Simulation summary

At the DD-PBE0 on HSE06 geometries level, C on O's site next to Ga on Al's site in alpha-Al2O3 [R-3c] (charge -1, spin 1/2, about C1 symmetry, nucleus: Al with 5 O at 1.85 to 2.10 Å and 1 C at 1.98 Å, 1.98 Å from the atom with the most spin) shows an e²qQ/h of ²⁷Al of -11.2 MHz and a spin-up minus spin-down electron count in the atom's Voronoi cell of 0.027 electrons.

According to hybrid DFT (HSE06), Li replacing Al in 2H-AlN (charge 0, spin 1, about Cs symmetry, nucleus: Al with 4 N at 1.87 to 1.89 Å, 1.89 Å from the atom with the most spin) has an e²qQ/h of ²⁷Al of 3.96 MHz, a η_Q of 0.21, a spin-up minus spin-down electron count in the atom's Voronoi cell of -0.001 electrons, a l = 0 projected spin population in the atom's PAW sphere of -0.003 electrons, a net p-electron spin within the atom's projector augmented-wave sphere of -0.005 electrons and a N_d↑ − N_d↓ in the atom's PAW sphere of 0.004 electrons.